Simulation summary

Formula	Case	Theory	Remark	Log10 of the uptake rate on Mo(110) over that on SiOCH (250 °C)	Log10 of the uptake rate on Mo(110) over that on SiOCH (350 °C)
bare Mo(110) vs. methylated amorphous SiO2 standing in for SiOCH, σ(Si-CH3) = 2.8 nm⁻², σ(OH) = 1.4 nm⁻²	initial uptake of bis(ethylcyclopentadienyl)ruthenium after the inhibitor butylphosphonic acid (100 Pa; a layer with a one-molecule gap in each cell wherever it stays, which leaves SiOCH with none), precursor at 10 Pa	transition-state theory on r2SCAN+rVV10 (no better than guessing on published processes)	this method missed its lab check on sticking probabilities; first steps on ideal surfaces, not a film's selectivity; one patch of a glass that a learned potential made; the slab may have a lower form; this approach missed its lab check on selectivity; uptake on Mo(110) may be too low; uptake on SiOCH may be too high	-19.3	-17.1